First-principles data

At the GLLB-SC level, SSeW (Cm) (+3% [010] uniaxial strain) shows an electron band mass of 0.50 mₑ.
According to DFT-PBEsol, Mg₂SeTe₃Zn₂ (Pm) has an electron band mass of 0.11 mₑ.